With r2SCAN+rVV10 with HSE06 band edges, we obtain for monolayer antimonene on Al(110) (remark: this method failed a lab check: a barrier's change between two contacts, against spectra) a φ_Bn of 0.724 eV and a φ_Bp of 0.745 eV.
Calculations on InGaP2(001) covered by Ta2Co with r2SCAN with HSE06 band edges (remark: this method failed its lab check) yield a φ_Bn of 0.87 eV and a φ_Bp of 0.87 eV.
With r2SCAN with HSE06 band edges, we obtain for YRh on GaN(0001) (remark: this method failed its lab check) a φ_Bn of 1.33 eV and a φ_Bp of 1.82 eV.
Calculations on Si(110) covered by Y3Si5, with Hf segregation with r2SCAN with HSE06 band edges (remark: this method failed its lab check) yield a φ_Bn of 0.44 eV and a φ_Bp of 0.67 eV.
Calculations on a Co2Si(100)/tetragonal ZrO2(001) Schottky contact with r2SCAN+rVV10 with HSE06 band edges (remark: this method failed a lab check: a barrier's change between two metals on one substrate) yield a φ_Bn of 1.26 eV and a φ_Bp of 4.44 eV.
Calculations on Sn(100)/Ca-terminated CaZrO3(010) with r2SCAN+rVV10 with HSE06 band edges yield a φ_Bn of 1.63 eV.
Calculations on a Sn(110)/AgScO2(0001) Schottky contact with r2SCAN+rVV10 with HSE06 band edges (remark: this method failed a lab check: a barrier's change between two metals on one substrate) yield a φ_Bn of 2.17 eV and a φ_Bp of 1.35 eV.
With r2SCAN with HSE06 band edges, we obtain for VIr on GaN(10-10) (remark: this method failed its lab check) a φ_Bn of 0.62 eV and a φ_Bp of 2.54 eV.
With r2SCAN with HSE06 band edges, we obtain for 6H-SiC(000-1) covered by Hf (remark: this method failed its lab check) a φ_Bn of 0.47 eV and a φ_Bp of 2.44 eV. Experiment gives Hf on SiC (6H) a Schottky barrier for electrons of 0.97 eV.
With r2SCAN with HSE06 band edges, we obtain for Pt3Sn on 3C-SiC(110) (remark: this method failed its lab check) a φ_Bn of 0.39 eV and a φ_Bp of 1.83 eV.
With r2SCAN+rVV10 with HSE06 band edges, we obtain for a Ta(100)/LaYO3(100) Schottky contact (remark: this method failed a lab check: a barrier's change between two metals on one substrate) a φ_Bn of 1.89 eV and a φ_Bp of 4.46 eV.
With r2SCAN+rVV10 with HSE06 band edges, we obtain for a PrPt2(100)/Ba2OTe(001) Schottky contact (remark: this method failed a lab check: a barrier's change between two metals on one substrate; 4f levels left out) a φ_Bn of 0.43 eV and a φ_Bp of 1.99 eV.